DFT results

| Crystal | Space group | System | lab value | Method | Remark | Result |
|---|---|---|---|---|---|---|
| CaGe4O10Sr | P1, no. 1 | - | - | HSE06 hybrid DFT | doubtful: it includes the strain energy of another functional's geometry | enthalpy of mixing ΔH_mix from the P-1 end members CaGe2O5 and SrGe2O5 0.560 meV per atom |
| sphalerite TeZn | - | - | band gap = 2.25 eV (sphalerite, at Γ) | HSE06@PBE | - | computed lowest direct bandgap 2.102 eV |
| Mn2Ga3 intermetallic | P4/m, no. 83 | Sn substitutional on Ga (Sn(Ga)) (next to 8 Ga and 4 Mn), 1 in 18 | - | r2SCAN meta-GGA | - | lattice constant a 6.171 Å; c 3.885 Å; average bond length at the dopant site (12 nearest neighbors) 2.835 Å; volumetric strain based on volume per atom 3.836 % |
| RhNi4CuAl6 intermetallic | Amm2, no. 38 | neutral missing Ni atom (v(Ni)) (site 4 of 4), 24-atom cell | - | r2SCAN-L | - | DOS within ~0.4 eV of EF 0.384 states/eV per atom |
| hafnium vanadium nitride Hf2VN3 | P-3m1, no. 164 | (10-10) surface, 8.1 Å film | - | optB88-vdW | doubtful | DOS within ~0.2 eV of EF 0.513 states/eV per atom |
| strontium tin oxide Sr2SnO4 | P4_2/ncm, no. 138 | Ta substitutional on Sn (Ta(Sn)), 1 in 4 | - | DFT-LDA | doubtful: it includes the strain energy of another functional's geometry | ΔE_sub -2.56 eV |
| indium selenide In2Se | - | (001)-cut slab, about 9 Å thick | - | HSE06 hybrid DFT | - | DOS within ~0.2 eV of EF 0.346 states/eV per atom |
| SeSnTe | Pnma, no. 62 | (001) surface, 8.8 Å film | - | PBEsol+D3 | - | DOS within ~0.2 eV of EF 0.155 states/eV per atom |
| Mo2Ru5 intermetallic | R-3m, no. 166 | - | - | DFT (PBEsol) | without LO-TO splitting | highest optical phonon frequency at Γ 233 cm-1 |
| rock-salt InP | Fm-3m | W substituting for In, 12.5% W | - | r2SCAN meta-GGA | - | DOS within ~0.4 eV of EF 0.404 states/eV per atom |
| nickel titanium oxide NiTi2O5 | Cmcm, no. 63 | (001) surface, 9.8 Å film | - | DFT (PBEsol) | - | valence band maximum below the vacuum level 4.55 eV |
| strontium manganese germanide SrMnGe | P4/nmm, no. 129 | (100) surface, 4.0 Å film | - | HSE06 hybrid DFT | - | computed electronic band gap 0.00 eV |
| In2AlBSb4 | P1 | neutral In-on-Al antisite, 32-atom cell | - | HISS | - | DOS within ~0.4 eV of EF 0.024 states/eV per atom |
| monoclinic LaO4Ta | P2_1/c, no. 14 | - | - | PBE0-1/3 | - | computed largest eigenvalue gap in the neighborhood of the Fermi level 6.589 eV; computed energy separation between the highest filled and lowest empty states 6.589 eV |
| AlVO4 | C2/m | (001) surface, 12.1 Å film | - | DFT (PBEsol) | - | surface energy per unit area 0.56 J/m2 |
| gallium aluminum nitride GaAl7N8 | Fmm2, no. 42 | neutral Ga-on-Al antisite defect (Ga(Al)) (site 3 of 4), 64-atom cell, from the pure elements | - | r2SCAN meta-GGA | - | defect formation enthalpy ΔHf 2.42 eV |
| cadmium tin selenide Cd4SnSe5 | I4/mmm, no. 139 | - | - | r2SCAN+rVV10 | - | mean atomic volume 23.4 Å³/atom |
| NbRu2Al | Fm-3m | Co substituting for Ru, 1 in 16 | - | N12 | doubtful | DOS within ~0.4 eV of EF 0.259 states/eV per atom |
| hawleyite (CdS) | - | Sc substitutional on Cd (Sc(Cd)), 1 in 16 | undoped CdS (sphalerite, F-43m): band gap = 2.42 eV (298 K) | TASK | - | computed largest eigenvalue gap in the neighborhood of the Fermi level 2.731 eV; computed energy separation between the highest filled and lowest empty states 0.000 eV |
| V2Pd intermetallic | P4/nmm, no. 129 | (100) surface, 4.4 Å film | - | HSE06 hybrid DFT | - | computed electronic band gap 0.00 eV |
| GeSSe3Zr | P1, no. 1 | - | - | DFT-LDA | doubtful: it includes the strain energy of another functional's geometry | E_f -0.80 eV atom⁻¹ |
| hafnium cobalt silicide HfCoSi3 | Cmmm, no. 65 | (100) surface, 7.6 Å film | - | BEEF-vdW | - | DOS within ~0.2 eV of EF 0.616 states/eV per atom |
| TiAl3-type Pd3Ta | - | Si substitutional on Pd (Si(Pd)) (site 1 of 2), 1 in 27 | - | HISS | - | DOS within ~0.4 eV of EF 0.253 states/eV per atom |
| Hf4ZnGa | P4/mcc | (101) surface, 6.1 Å film | - | rev-vdW-DF2 | doubtful: it includes the strain energy of another functional's geometry | surface energy per unit area 2.02 J/m2 |